Calculated properties

Compound; Case; Functional; Remark; Result
+2 charged peroxide defect (self-trapped holes) in amorphous Ga2O3; on atoms within a few Å of an O site at the top of the valence band, originally bonded to Ga at 1.81 Å, Ga at 1.90 Å, Ga at 1.94 Å; r2SCAN; "a learned potential made the glass; not checked against measurements, and a related check on crystals missed; one site in one model; includes a lasting rearrangement of the glass"; "(+2/0) CTL below the CBM 2.43 eV; (+2/0) CTL above the VBM 0.08 eV"
substitutional chlorine impurity (Cl_O) in an amorphous oxide of In and Zn in the atomic ratio 1:2; at an O site originally bonded to Zn at 1.96 Å, Zn at 2.03 Å, In at 2.06 Å, In at 2.46 Å; r2SCAN; "a learned potential made the glass; not checked against measurements; one site in one model; the ion has left its site, so it's more like an interstitial near a neutral vacancy; in a larger cell the conduction band may take its electrons; a lower form of another sort isn't counted"; (+1/-1) CTL below the CBM -0.65 eV
N on O's site in amorphous In-Ga-Zn oxide (In:Ga:Zn = 1:3:2); at an O site originally bonded to Ga at 1.87 Å, Ga at 1.87 Å, Ga at 1.88 Å; HSE06; "a learned potential made the glass; not checked against measurements, and a related check on crystals missed; a single hole may be bound too weakly; one site in one model"; "(+1/0) CTL below the CBM 1.81 eV; (0/-1) CTL below the CBM 1.05 eV; (+1/0) CTL above the VBM 1.13 eV; (0/-1) CTL above the VBM 1.89 eV"
substitutional nitrogen impurity (N_O) in an amorphous oxide of In and Zn in the atomic ratio 2:1; at an O site originally bonded to In at 2.09 Å, In at 2.22 Å, In at 2.25 Å, Zn at 2.47 Å; HSE06 (relaxed in HSE06); "a learned potential made the glass; not checked against measurements, and a related check on crystals missed; one site in one model"; "(+1/0) CTL below the CBM -1.05 eV; (+1/0) CTL above the VBM 2.99 eV"
chlorine-on-oxygen substitutional defect in amorphous indium-gallium-zinc oxide (In:Ga:Zn molar ratio of 1:4:1); at an O site originally bonded to Ga at 1.82 Å, Zn at 1.96 Å, In at 2.08 Å; HSE06 (relaxed in HSE06); "a learned potential made the glass; not checked against measurements; one site in one model; includes a lasting rearrangement of the glass"; (+1/-1) CTL below the CBM -0.41 eV
O_N in free-standing monolayer h-BN; -; r²SCAN+rVV10+SOC; "the conduction band edge is a weakly bound state; such values missed their lab check"; (+1/0) CTL below the CBM 1.84 eV
low-density amorphous InGaZnO4 (mass density 5.24 g/cm³) containing an O_i defect; at a site where it rests at charge 0 as a peroxide ion, with O bonded to Ga at 1.99 Å, In at 2.21 Å, and O bonded to Zn at 2.07 Å, In at 2.25 Å, Zn at 2.29 Å; HSE06 (relaxed in HSE06); "a learned potential made the glass; not checked against measurements, and a related check on crystals missed; one site in one model; a lower form of another sort isn't counted"; "(0/-1) CTL below the CBM 0.39 eV; (0/-1) CTL above the VBM 2.15 eV"
interstitial O2 in a-InGaZnO with In:Ga:Zn = 1:1:2; at a site beside a void where it rests at charge 0 as a triplet O2 molecule, with O bonded to no metal, and O bonded to Zn at 2.46 Å; HSE06; "a learned potential made the glass; not checked against measurements, and a related check on crystals missed; one site in one model"; "(0/-2) CTL below the CBM 0.36 eV; (0/-1) CTL below the CBM 0.38 eV; (-1/-2) CTL below the CBM 0.34 eV"
substitutional nitrogen impurity (N_O) in an amorphous oxide of In and Zn in the atomic ratio 1:1; at an O site originally bonded to In at 2.08 Å, In at 2.12 Å, In at 2.15 Å; HISS; "a learned potential made the glass; not checked against measurements, and a related check on crystals missed; a single hole may be bound too weakly; one site in one model; may include the glass's own relaxation"; "(0/-1) CTL below the CBM 0.48 eV; (0/-1) CTL above the VBM 2.35 eV"
interstitial O in a non-crystalline In-Ga-Zn mixed oxide (In:Ga:Zn = 1:3:6 by moles of metal); at a site where it rests at charge 0 as a peroxide ion, with O bonded to Ga at 1.92 Å, Zn at 2.13 Å, Zn at 2.19 Å, and O bonded to Zn at 2.08 Å, Ga at 2.08 Å; HSE06 (relaxed in HSE06); "a learned potential made the glass; not checked against measurements, and a related check on crystals missed; the RPA puts such levels lower in energy; one site in one model; includes a lasting rearrangement of the glass"; (0/-2) CTL below the CBM 1.33 eV
self-trapped holes (a peroxide at charge +2) in amorphous In-Ga-Zn oxide (In:Ga:Zn = 1:1:4); mean over sites at the top of the valence band; HSE06; "a learned potential made the glass; not checked against measurements, and a related check on crystals missed"; "(+2/0) CTL below the CBM 1.72 eV; (+2/0) CTL above the VBM 0.68 eV"
oxygen interstitial (O_i) in amorphous In-Ga oxide with In:Ga = 1:5; mean over sites; DD-PBE0; "a learned potential made the glass; not checked against measurements, and a related check on crystals missed"; "(0/-2) CTL below the CBM 1.85 eV; (0/-2) CTL above the VBM 2.46 eV"
an O vacancy in amorphous In-Ga-Zn oxide (In:Ga:Zn = 2:1:1); 171-atom sample no. 3; HSE06; "a learned potential made the glass; not checked against measurements; the RPA puts such levels lower in energy"; +2/0 transition level depth below the conduction band edge, from the global-minimum site of each charge state -0.33 eV
interstitial O2 molecule in a-InZnO with In:Zn = 5:1; at a site beside a void where it rests at charge 0 as a triplet O2 molecule, with O bonded to no metal, and O bonded to no metal; HISS; "a learned potential made the glass; not checked against measurements, and a related check on crystals missed; one site in one model; includes a lasting rearrangement of the glass"; "(0/-2) CTL below the CBM 0.44 eV; (-1/-2) CTL below the CBM 0.31 eV"
O vacancy in amorphous In–Ga–O with a cation ratio In:Ga of 1:1; 180-atom sample no. 8; DD-PBE0; "a learned potential made the glass; not checked against measurements; corrected for the glass's own relaxation"; +2/0 transition level depth below the conduction band edge, from the global-minimum site of each charge state 0.08 eV
F on O's site in amorphous In-Ga oxide (In:Ga = 1:2); at an O site originally bonded to Ga at 1.88 Å, Ga at 1.94 Å, Ga at 2.03 Å, Ga at 2.07 Å; HSE06 (relaxed in HSE06); "a learned potential made the glass; not checked against measurements; one site in one model; includes a lasting rearrangement of the glass"; (+1/-1) CTL below the CBM -0.53 eV